First-principles data

[rev-vdW-DF2] antiparallel PtSe2 homobilayer switching from AbC AcB to AbC BaC stacking by interlayer sliding, under a vertical pressure of 4 GPa, sites lettered from the bottom, anions in capitals (remark: not checked against measurements): lattice constant (fixed at the lone layer's) = 3.713 Å, change in the electrostatic potential step (vacuum above minus below) = -242.5 mV, switchable 2D polarization (half the magnitude of the change in the vertical dipole per area) = 1.074 pC/m, 2D elastic constant C11 of one layer = 71.7 N/m, 2D elastic constant C12 of one layer = 19.9 N/m
[LDA] bilayer of MoSSe (S-Mo-Se from the bottom) sliding from AbA BaB to AbA CbC stacking, sites lettered from the bottom, anions in capitals (remark: not checked against measurements): lattice constant (fixed at the lone layer's) = 3.182 Å, change in the electrostatic potential step (vacuum above minus below) = -22.3 mV, switchable 2D polarization (half the magnitude of the change in the vertical dipole per area) = 0.099 pC/m, sliding barrier (out of AbA BaB stacking) = 33.67 meV per unit cell, sliding barrier per area (out of AbA BaB stacking) = 3.841 meV/Å², sliding barrier (out of AbA CbC stacking) = 3.67 meV per unit cell
[LDA] 5-layer stack of GaSe in AbbA CaaC AbbA CaaC AbbA stacking, sites lettered from the bottom, anions in capitals (remark: not checked against measurements): lattice constant (fixed at the lone layer's) = 3.706 Å, electrostatic potential step (vacuum above minus below) = 0.0 mV, out-of-plane 2D polarization (positive upward) = 0.000 pC/m
[optB86b-vdW] R-stacked bilayer WS2 sliding from the AbA BcB to the AbA CaC configuration, at -1% biaxial strain, sites lettered from the bottom, anions in capitals (remark: not checked against measurements): lattice constant (fixed at the lone layer's with this strain) = 3.137 Å, change in the electrostatic potential step (vacuum above minus below) = 107.5 mV, switchable 2D polarization (half the magnitude of the change in the vertical dipole per area) = 0.476 pC/m, 2D elastic constant C11 of one layer = 162.9 N/m, 2D elastic constant C12 of one layer = 33.5 N/m